crystal & space group & system & expt. & theory & remark & result \\
\hline
collapsed tetragonal LaFe2As2 & I4/mmm & - & - & MACE-MPA-0 (machine-learned potential) & without LO-TO splitting & top optical phonon 287 cm-1 \\
α-quartz SiO2 & P3_221 & at 4.5 gigapascals & SiO2 (quartz, P3121) at ambient pressure: density = 2.66 g/cm³ (specific gravity); SiO2 (α quartz, P3121) at ambient pressure: a = 4.9, c = 5.39 Å (298 K) & LDA & - & lattice constant a 4.697 Å; lattice constant c 5.259 Å; density 2.979 g/cm³; mean distance to the nearest neighbour 1.609 Å; shortest distance from O to its first shell of neighbours 1.609 Å; longest distance from O to its first shell of neighbours 1.617 Å \\
cubic In4Bi3Sb & P-43m & - & - & SevenNet-l3i5 (machine-learned potential) & - & bulk modulus 41 GPa \\
Na2AlInSi4O12 & C2 & -1.2% biaxial strain in the (001) plane & - & PET-MAD-S 1.6 (machine-learned potential) & - & volume 10.6 Å³/atom \\